DFT results

The neutral V_Pt defect (next to 2 Ni and 7 Y) in Y-Pt-Ni compound Y3Pt2Ni (P21/m, No. 11) (24-atom host supercell, chemical potentials taken from the elemental phases) was studied in DFT (PBEsol), where its defect formation enthalpy ΔH_f equals 2.87 eV.
The neutral Au_Zn defect (site 3 of 4) in Mg-Au-Zn compound Mg3AuZn8 (Cm, No. 8) (36-atom host supercell, chemical potentials taken from the elemental phases) was studied in r2SCAN meta-GGA, where its defect formation enthalpy ΔH_f equals -0.79 eV.
The neutral V_Ni defect in Zr-Ni-Cu compound ZrNi4Cu (F-43m, No. 216) (24-atom host supercell, chemical potentials taken from the elemental phases) was studied in DFT (PBEsol), where its defect formation enthalpy ΔH_f equals 1.80 eV.
Within optB88-vdW, the neutral Y_Al defect in Y-Nb-Al compound YNb2Al4 (I4/mmm, No. 139) (28-atom host supercell, chemical potentials taken from the elemental phases) (remark: doubtful: it includes the strain energy of another functional's geometry) is found to have a defect formation enthalpy ΔH_f of 2.25 eV.
The neutral Rh_Se defect in sodium rhodium selenide (NaRhSe2) (R-3m, No. 166) (28-atom host supercell, chemical potentials taken from the elemental phases) was studied in r2SCAN meta-GGA, where its defect formation enthalpy ΔH_f equals 3.41 eV.
Within r2SCAN meta-GGA, the neutral V_Ba defect in barium lanthanum iron sulfide (BaLa2FeS5) (I4/mcm, No. 140) (36-atom host supercell, chemical potentials taken from the elemental phases) is found to have a defect formation enthalpy ΔH_f of 5.30 eV.
The neutral V_Se defect (site 5 of 6) in magnesium lead tin selenide (MgPb3Sn2Se6) (P3m1, No. 156) (36-atom host supercell, chemical potentials taken from the elemental phases) was studied in r2SCAN meta-GGA, where its defect formation enthalpy ΔH_f equals 2.45 eV.
Within r2SCAN+D4, a neutral Br vacancy (site 2 of 2) in CsCuBr3 (I4/mmm) (30-atom cell, from the pure elements) (remark: doubtful: it includes the strain energy of another functional's geometry) is found to have a defect formation enthalpy ΔH_f of 0.94 eV.
The neutral Al_As defect (site 2 of 3) in Al6PAs5 (Cm, No. 8) (36-atom host supercell, chemical potentials taken from the elemental phases) was studied in DFT (PBEsol), where its defect formation enthalpy ΔH_f equals 3.80 eV.
Within r2SCAN meta-GGA, the neutral V_Nb defect in Nb-Mo-Co compound NbMoCo4 (P-6m2, No. 187) (36-atom host supercell, chemical potentials taken from the elemental phases) (remark: doubtful: the cells may be in different spin or electronic states, so their differences needn't come from the stated change) is found to have a defect formation enthalpy ΔH_f of -1.24 eV.
The neutral V_La defect in La-Pt-Zn compound LaPt4Zn (F-43m, No. 216) (24-atom host supercell, chemical potentials taken from the elemental phases) was studied in GAM (remark: doubtful: it includes the strain energy of another functional's geometry), where its defect formation enthalpy ΔH_f equals 5.02 eV.
Within r2SCAN+SOC, the neutral V_Ge defect (site 1 of 2) in barium copper germanide (Ba2CuGe3) (Fmmm, No. 69) (24-atom host supercell, chemical potentials taken from the elemental phases) is found to have a defect formation enthalpy ΔH_f of 1.96 eV.
The neutral V_P defect in Ba2HgPSb (P-1, No. 2) (30-atom host supercell, chemical potentials taken from the elemental phases) was studied in r2SCAN meta-GGA, where its defect formation enthalpy ΔH_f equals 1.77 eV.
The neutral V_Cd defect (site 2 of 8) in ordered CdS0.5Se0.5 (R3m, No. 160) (48-atom host supercell, chemical potentials taken from the elemental phases) was studied in SevenNet-l3i5 (machine-learned potential), where its defect formation enthalpy ΔH_f equals 3.16 eV.
Within r2SCAN meta-GGA, the neutral V_In defect (11-fold site) in La-Ag-In compound LaAgIn5 (P4/mmm, No. 123) (28-atom host supercell, chemical potentials taken from the elemental phases) is found to have a defect formation enthalpy ΔH_f of 0.80 eV.
Within r2SCAN meta-GGA, a neutral Sn vacancy (site 2 of 2) in CrPd12Sn3 (P4/mmm) (32-atom cell, from the pure elements) is found to have a defect formation enthalpy ΔH_f of 3.19 eV.